{"compound": "MgGeN₂", "space_group": "P2₁/c", "system": "biaxially strained by +2% in the (010) plane", "method": "PET-OMAD-S (machine-learned potential)", "energy difference ΔE with respect to the unstrained lattice [meV/atom]": 6.022, "mean in-plane normal stress in the tension-positive convention [GPa]": 3.970}
{"compound": "SbScSe₂Te", "space_group": "R3m", "method": "LDA", "electron band mass [m_e]": 0.52}
{"compound": "Ba3SrZr2O8", "space_group": "Amm2", "method": "r2SCAN", "remark": "doubtful", "orientationally averaged effective hole mass (harmonic average) [m_e]": 1.979}
{"compound": "cubic perovskite GeTiO₃", "method": "PBEsol", "bulk modulus [GPa]": 197}
{"compound": "HfZrN₂", "space_group": "P4/mmm", "method": "r2SCAN", "average DOS within approximately ±0.2 eV of the Fermi level [states/eV per atom]": 0.305, "average band velocity magnitude at E_F [10⁵ m/s]": 10.24}
{"compound": "MoRu2Pt2Al4", "space_group": "P3m1", "method": "PET-OMat-S (machine-learned potential)", "average volume per atom [Å3/atom]": 17}
{"compound": "Cu₅Co₃Ru₂", "space_group": "P6̄m2", "system": "(101̄0) biaxial strain, ε_∥ = +2%, ε_⊥ = 0", "method": "PBE", "remark": "doubtful", "energy difference ΔE with respect to the unstrained lattice [meV/atom]": 9.868}
{"compound": "Ga₄ZnCdO₈", "space_group": "C2/m", "method": "r2SCAN+D3(BJ)", "remark": "doubtful", "orientationally averaged effective hole mass (harmonic average) [m_e]": 1.667}